Calculated properties

According to revTPSS, BiSbSeTe2 [Imm2] (remark: doubtful: it includes the strain energy of another functional's geometry) has a formation energy of -0.04 eV/atom.
At the GGA-PBEsol level, NaSb2 [Fd-3m] (remark: doubtful) shows a formation energy of -0.10 eV/atom.